Simulation summary

one O atom on free-standing monolayer 1H-MoS2 with one S vacancy in the upper face by HSE06-D3(BJ) on r²SCAN+rVV10 geometries (remark: r2SCAN+rVV10 missed the one such barrier measured; bonds of the sheet break open; the guest pulls one of the sheet's atoms from its place; partly strain, at r2SCAN+rVV10's lattice constant) → energy relative to the free atom (at the transition state for passing through) -0.42 eV, energy relative to ½ O2 (at the transition state for passing through) 2.26 eV, energy relative to an adatom on the pristine sheet (at the transition state for passing through) 2.78 eV
one N atom on freestanding h-BN monolayer with a V_B defect having its 3 rim sites occupied by substitutional O by HSE06-D3(BJ) on r²SCAN+rVV10 geometries (remark: r2SCAN+rVV10 missed the one such barrier measured; the highest hop lies on one face, not in the crossing; the top is a crossing of two spin states, not a saddle; changing places with one of the sheet's atoms may be far easier; partly strain, at r2SCAN+rVV10's lattice constant) → energy relative to the free atom (at the transition state for passing through) 1.01 eV, energy relative to ½ N2 (at the transition state for passing through) 5.89 eV, energy relative to an adatom on the pristine sheet (at the transition state for passing through) 1.22 eV
single Nb atom on freestanding h-BN monolayer with a 21.8° tilt grain boundary of pentagon-heptagon (5-7) pairs containing N-N bonds by rev-vdW-DF2 on r²SCAN+rVV10 geometries (remark: the same calculation in r2SCAN+rVV10 missed its lab check; the highest hop lies on one face, not in the crossing) → energy relative to the free atom (at the transition state for passing through) -0.25 eV, energy relative to an adatom on the pristine sheet (at the transition state for passing through) 0.78 eV
Zr adatom on free-standing 1L 1H-MoSe2 with one top-face Se atom exchanged for O by HSE06+rVV10 on r²SCAN+rVV10 geometries (remark: the same calculation in r2SCAN+rVV10 missed its lab check; the top is a crossing of two electronic states; the highest hop lies on one face, not in the crossing) → energy relative to the free atom (at the transition state for passing through) -2.47 eV, energy relative to an adatom on the pristine sheet (at the transition state for passing through) 0.10 eV